{"compound": "rhombohedral Fe₈Zr₃Si", "space_group": "R3m", "method": "r2SCAN meta-GGA", "net magnetization [μ_B/atom]": 1.32}
{"compound": "Ag3PuI2Cl6", "space_group": "C2/m", "method": "r2SCAN+U", "net magnetization [μ_B/atom]": 0.26}
{"compound": "orthorhombic CoY₂P", "space_group": "Amm2", "method": "r2SCAN meta-GGA", "net magnetization [μ_B/atom]": 0.00}
{"compound": "orthorhombic MnAgK₂Cl₅", "space_group": "Cmc2₁", "method": "r2SCAN+U+rVV10", "net magnetization [μ_B/atom]": 0.00}
{"compound": "monoclinic VCr₂Se₄", "space_group": "C2/m", "method": "r2SCAN meta-GGA", "net magnetization [μ_B/atom]": 0.00}
{"compound": "monoclinic PbCu₂(AsO₄)(OH)₃·2H₂O", "space_group": "P2₁/c", "method": "r2SCAN+rVV10", "net magnetization [μ_B/atom]": 0.00}
{"compound": "trigonal AmNp₂O₆", "space_group": "P3̄m1", "method": "r2SCAN meta-GGA", "net magnetization [μ_B/atom]": 1.22}
{"compound": "orthorhombic ScY₅", "space_group": "Cmmm", "method": "r2SCAN meta-GGA", "net magnetization [μ_B/atom]": 0.22}